crystal & symmetry & case & theory & density of states within about 0.4 eV of the Fermi level [states/eV per atom] \\
\hline
monoclinic Nb3W3Mo intermetallic & #8 & V_W⁰ (site 1 of 3), calculated in a cell of 28 atoms & HSE06 & 0.577 \\